Calculated properties

Formula & System & Method & Remark & Result \\
\hline
β-phase ZrF₄(100) with a single added ZrF₄ unit & reaction Zr(CF3COO)2* + F* + CF3COOH(g) → Zr(CF3COO)3* + HF(g) at the added Zr atom (originally bonded to 6 F), 1.54 nm² supercell & RPBE//r2SCAN+rVV10 & not checked against measurements & energy change on ligand uptake 0.24 eV \\
reaction Ru(PhEt)(chd)* + O* → Ru(cyclo[C(CH2CH2)CHCHCHCHCH])(chd)* + OH* on Ru(10-15) & PhEt: ethylbenzene, chd: 1,3-cyclohexadiene & harmonic transition-state theory on RPBE//rev-vdW-DF2 & a bond is so stretched that an adsorbate may be little more than its pieces & log10 of the reverse reaction rate per site in s⁻¹ at unit coverages and 300 °C -2.1 \\
gaseous IrH(C2H4)(acac)(CH3) & acac: acetylacetonate & ωB97X-D3(BJ) & - & permanent electric dipole moment (μ) 2.90 D \\
water-induced splitting of the Si–N linkage of SiF₃-NHSi(NH₂)₃ (a molecular model of silicon nitride) in aqueous media & associative reaction in pure water with 3 more waters included explicitly & LC-ωPBE-D3(BJ)/SMD//B3LYP-D4 & this method missed its lab check & Gibbs free energy of association of the separated reactants into the reactant complex at 25 °C 12.9 kJ/mol; Gibbs free energy of the first intermediate (adduct) relative to the separated reactants at 25 °C 6.2 kJ/mol; relative free energy at 25 °C of the adduct formed as the second intermediate, with the sum of the isolated reactants set to zero -43.7 kJ/mol; Gibbs free energy of TS3 (H transfer) relative to the separated reactants at 25 °C 8.9 kJ/mol; relative Gibbs energy of intermediate 3 (adduct, 25 °C, separated reactants = 0) -22.4 kJ/mol; Gibbs energy ΔG of the fourth TS (silicon–nitrogen bond cleavage and hydrogen transfer) relative to the separate reactants at 25 °C -5.6 kJ/mol \\